| Crystal | Symmetry | System | Method | Remark | Result |
|---|---|---|---|---|---|
| clean AlN (10-10) facet | - | reaction Al(CH3)3(g) → Al(CH3)2* + CH3* (dissociative adsorption; Al(CH3)2 goes to the N atom and CH3 to the Al atom) at two top atoms that face each other across a trough (bare Al and bare N), surface supercell of 1.23 nm² | RPBE//r2SCAN+rVV10 | r2SCAN+rVV10 missed its lab check on barriers; the saddle may be that of another motion | barrier height referenced to the adsorbed state 0.46 eV; apparent barrier referenced to separated reactants -1.23 eV; reverse barrier 0.78 eV |
| BN | F-43m, cubic | knocked-on boron atom, T = 0 K, N = 184 atoms, CN = 4 (N), PKA direction [1 1 0.17], 28° off the PKA→N bond vector, impact parameter b = 0.3 Å to B 2.5 Å ahead | r2SCAN molecular dynamics | - | peak displacement of the struck atom (11.9 eV recoil) 0.94 Å; peak displacement of the struck atom (17.2 eV recoil) 1.28 Å; peak displacement of the struck atom (20.6 eV recoil) 1.51 Å; peak displacement of the struck atom (24.8 eV recoil) 1.82 Å; peak displacement of the struck atom (29.7 eV recoil) 2.29 Å; peak displacement of the struck atom (35.7 eV recoil) 3.15 Å |
| gaseous WCl5(py) | - | name: pentachloro(pyridine)tungsten | binary-encounter-Bethe (BEB) theory on G0W0 levels//ωB97X-D3(BJ) | not checked against measurements | total electron-impact ionization cross section at 10 eV 0.167 Å²; total electron-impact ionization cross section at 12 eV 1.47 Å²; total electron-impact ionization cross section at 15 eV 6.08 Å²; total electron-impact ionization cross section at 20 eV 14.5 Å²; total electron-impact ionization cross section at 30 eV 25.8 Å²; total electron-impact ionization cross section at 50 eV 34.5 Å² |
| HfS2 | P-3m1 | 1T polytype, in tension along [2-1-10], other stresses relaxed | r2SCAN+rVV10 | past the first instability in r2SCAN+rVV10 | d(Hf–S) of the most stretched bond at tensile strain ε = 15% 2.655 Å; d(Hf–S) of the most stretched bond at tensile strain ε = 17.5% 2.678 Å; d(Hf–S) of the most stretched bond at tensile strain ε = 20% 2.703 Å; d(Hf–S) of the most stretched bond at tensile strain ε = 22.5% 2.729 Å; d(Hf–S) of the most stretched bond at tensile strain ε = 23.8% 2.741 Å; d(Hf–S) of the most stretched bond at tensile strain ε = 25% 2.752 Å |
| hydroxylated hexagonal La2O3(0001) (10.0 OH/nm²) | - | O atom (in C3H8AlO2; bonded to C and Al; accepting 2 H bonds from O) of the adsorbed product of the step O-AlMe(OiPr)* + H2O → O-Al(OH)(OiPr)* + CH4 (earlier: AlMe2(OiPr) monomer binds at O-H and loses Me as CH4), adsorbate coverage of 0.83 per nm² | r2SCAN ΔSCF on r2SCAN+rVV10 geometries | its lab check passed, but had no case like this; one of several forms of this termination; the surface is metastable, as it has a lower form; the substrate's O line converged slowly; the product may have lower forms | ΔBE_initial(O 1s) vs. substrate peak 1.55 eV |
| iPrOH adsorbed on fluorinated wurtzite ZnO(10-10), with 11.9 F per nm² | - | coverage 0.75 per nm², intact | HSE06-D3//r2SCAN+rVV10 | not checked against measurements; the surface is metastable, as it has a lower form; a bond of the surface opens | E_ads (negative for stable adsorption) -1.15 eV |
| Re | P63/mmc | dissolved Zn | RPBE on r2SCAN geometries | the same calculation in r2SCAN missed its lab check on differences between solutes | activation energy for vacancy-mediated diffusion at equilibrium, referenced to the most stable site 4.65 eV |
| fluorinated (001)-oriented m-HfO2 slab with 7.6 bridge-bonded F atoms per nm² | - | F atom (bonded to 3 Hf of the surface) of reacted F2 (split into 2 × F (on Hf)), adsorbate coverage of 0.95 per nm² | r2SCAN+rVV10 | one of several forms of this termination; the surface is metastable, as it has a lower form; other products may be lower | length of the shortest bond from fluorine to surface hafnium 2.09 Å; maximum F–Hf bond distance to the substrate 2.52 Å; vertical distance above the highest heavy atom of the adsorbate-free surface -1.7 Å |
| cleavage of the Si–N bond in the silicon nitride model cluster Si(NH2)(OH)2-NH2 by aqueous OH⁻ in the presence of N(CH3)4⁺ | - | 1 M pre-complexed etchant, +3 explicit H2O, associative route | ωB97M-V/SMD//B3LYP-D4 | this method missed its lab check; the change with temperature is unreliable; ωB97M-V's Si-N barriers are far below those from measured etch rates | effective activation Gibbs energy at 80 °C (maximum rise above the lowest preceding minimum, reactants included) 58.9 kJ mol⁻¹; log10 k (Eyring, per bond, k in s⁻¹, 80 °C, 1 M preassociated etchant) 4.1 |
| cyclo[CCCH2CH2CCHCH2CH2]* → cyclo[CCCH2CH2CCCH2CH2]* + H* on Ir(100) | - | - | RPBE//rev-vdW-DF2 | - | transition-state energy relative to the adsorbed reactant 0.22 eV |
| otherwise clean Si0.5Ge0.5(001)-2×1, strained to the lattice of Si (−2.0%) | - | reaction BCl* → B* + Cl* (decomposition of an adsorbed fragment; the group's Cl moves to a surface Ge atom that is bonded to its site) bridging neighbouring atoms of two dimers in one row (Si and Si), 2.36 nm² cell | rev-vdW-DF2//r2SCAN+rVV10 | not checked against measurements; one random arrangement of the alloy; the reference surface relaxed to a lower form | reaction energy to the product, at the best site found 0.48 eV |
| amorphous In-Zn oxide (In:Zn = 2:1) | - | O atom (of a hydroxyl; neighbours In at 2.25 Å (which has 6 O), In at 2.26 Å (5 O), In at 2.39 Å (6 O); H at 0.988 Å; 0.99 Å from the defect) at interstitial H (charge -1; as a hydroxyl; nearest metals In at 2.6 Å, In at 2.8 Å, In at 2.8 Å, In at 2.8 Å and In at 3.2 Å) | HSE06 ΔSCF on r2SCAN geometries | a learned potential made the glass; it may ionize in a larger cell; metals trap two of the electrons, and in HSE06 such forms are almost never as stable as charge +1; includes a lasting rearrangement of the glass; without the cell's charged background, about 0.2 eV higher per unit of positive charge | O 1s core-level binding energy shift relative to the O average in the defect-free film 0.95 eV |
| unmodified WO3(001) in the monoclinic phase | - | ordered monolayer of the phosphonic acid C11H23O3P (R-PO(OH)2 → RPO3H* + H*, R = undec-10-enyl, H* on a surface anion), molecules packed at 1.84 per nm², 1 to a cell | rev-vdW-DF2 | not checked against measurements; protons moved, so the layer isn't quite the equation's product | average reaction energy per adsorbate (uncoated surface and gas as reference, negative = favourable) -2.72 eV; SAM formation energy per area vs the unfunctionalized surface and gas-phase precursor (favorable when negative) -5.0 eV/nm² |
| TaC | Fm-3m, cubic | He_i migration, helium pressure of 1 bar, dilute limit assumed, ignoring compound formation | RPBE + harmonic transition-state theory on rescaled r2SCAN geometries and vibrations | not checked against measurements; the barrier differs much at the rougher settings that chose the path | log10 permeability in atoms/(m·s) at 100 °C -75.6; log10 permeability in atoms/(m·s) at 400 °C -34.6; log10 permeability in atoms/(m·s) at 800 °C -15.7 |
| ordered Hf0.5Zr0.5O2 | Pc, monoclinic | F_O–W_Hf, polar orthorhombic phase, Hf and Zr in alternate (001) planes, charge +1, spin 1, on the O site with 2 Hf and 1 Zr at a mean 2.11 Å, about C1 symmetry, nucleus: O with 1 W at 2.07 Å, 2 Zr at 2.15 to 2.28 Å and 1 Hf at 2.23 Å, 2.07 Å from the atom with the most spin | PBEsol on HSE06 geometries | - | isotropic ¹⁷O HFCC 1.77 MHz; axial component of the ¹⁷O hyperfine tensor, (A∥ − A_iso)/2 2.02 MHz; atomic spin population (Voronoi partitioning) 0.071 electrons |
| amorphous In-Ga-Zn oxide (In:Ga:Zn = 1:1:2) | - | O atom (bonded to 1 In, 1 Ga and 2 Zn; 3.09 Å from the defect) at interstitial H (charge +1; as a hydroxyl; nearest metals Ga at 2.4 Å, Zn at 2.5 Å, Ga at 2.7 Å, Zn at 2.8 Å and In at 2.9 Å) | r2SCAN | such values missed their lab check; a learned potential made the glass | ¹⁷O quadrupolar coupling constant C_Q 3.01 MHz; quadrupolar asymmetry 0.55 |
| 4H-SiC | P63mc | O on C's site next to a vacancy of C, on the hexagonal site of C and the quasi-cubic site of C, net spin 0 μB at charge 0 and 1 μB at charge -1, in a metastable form at charge 0 | DD-r2SCAN | from an extrapolated curve; such barriers missed their lab check, and real ones can be far lower | height of the crossing point above the initial-state minimum in the configuration coordinate diagram, electron capture at q = 0 0.00 eV |
| V_O in a-In-Ga-Zn-O (In:Ga:Zn = 10:1:1) | - | structure 7, 177 atoms per cell | HSE06 (relaxed in HSE06) + transition-state theory with r2SCAN prefactors | a learned potential made the glass; not checked against measurements; corrected for the glass's own relaxation | log10 D0 (cm²/s), q = +2, 100–400 °C -2.7 |
| InS monolayer with the GaSe structure on polar monolayer Ga2Se3 with the α-In2Se3 structure | - | GaSe-type InS on the polar layer's sixfold side, polar-layer dipole pointing away from it, 1×1 on 1×1, polar layer strained to fit | optB86b-vdW | not checked against measurements | vacuum-to-vacuum electrostatic potential step (top minus bottom) -1.037 V |
| β-Si3N4(0001) functionalized with 6.0 NH2 and 6.0 NH per square nanometer | - | reaction N-H* + AlH3(NMe3) → N-AlH2(NMe3)* + H2 (first ligand exchange), simulation cell of area 1.50 nm² | HSE06-D3(BJ)//r2SCAN+rVV10 with a CCSD(T) cluster correction | r2SCAN+rVV10 missed its lab check on barriers | E_act (adsorbed reactants → TS) 1.26 eV; E(TS) − E(separated reactants) 0.40 eV; reverse barrier height measured from the adsorbed product state 1.65 eV |
| ligand-transfer intermediate in the gas-phase reaction TaBr5 + TiCl4 → TaBr4Cl + TiBrCl3 | - | total spin 0, having both the existing and the new bonds | ωB97X-D3(BJ) | - | d(Ta–Br) for the bond broken by the reaction 2.59 Å; MBO(Ta–Br) for the bond broken during the reaction 0.71; d(Ti–Cl) for the bond broken by the reaction 2.55 Å; MBO(Ti–Cl) for the bond broken during the reaction 0.49; tantalum–chlorine distance for the bond that the reaction forms 2.45 Å; Ta–Cl Mayer BO (bond made in the reaction) 0.73 |
| surface reaction HCOOH_ads → HCOO_ads + H_ads on Ru(10-15) with 8.9 × 10¹⁴ cm⁻² of preadsorbed O | - | A = 1.35 nm² | harmonic transition-state theory on r2SCAN+rVV10//rev-vdW-DF2 | the same calculation in rev-vdW-DF2 missed its lab check on clean surfaces' barriers; the layer rearranges into a higher form than its reference, and a lower one may exist; the search may have missed a lower arrangement of the layer; any barrier to entering the layer is left out | decadic logarithm of the reactive sticking coefficient at 300 °C in the absence of blocking by the layer -1.0 |
| wurtzite AlN with 8.33% Ca and 8.33% Zr on the cation sublattice | - | (0001)-oriented film at 0% epitaxial strain, biaxial, one Al40Ca4Zr4N48 special quasirandom structure, uniform switching through the hexagonal layered (h-BN-type) phase | r2SCAN+rVV10 | this method missed its lab check; real films switch at far lower fields | intrinsic coercive field from the maximum slope of the switching path, forward 31.0 MV/cm; intrinsic coercive field from the maximum slope of the switching path, backward 29.9 MV/cm |
| Si(111) surface with each topmost Si atom bonded to one H atom | - | etch step (*Si)3Si(OCH3) + HCl(g) → (*Si)2SiCl(OCH3) + *SiH (HCl breaking the Si-Si back bond), in-plane cell area of 1.15 nm² | HSE06-D3(BJ)//r2SCAN+rVV10 | its k-points omit Γ, so the gap may be too wide | calculated electronic band gap of the thin slab prior to the step, with surface states included 1.84 eV; HOMO level of the slab before the etch step (E_vac = 0) -5.12 eV; slab LUMO energy vs. vacuum before the reaction step -3.28 eV; calculated transition-state bandgap of the thin slab with surface states 1.88 eV; calculated HOMO–LUMO gap of the thin slab with the reaction products adsorbed, including surface states 1.91 eV |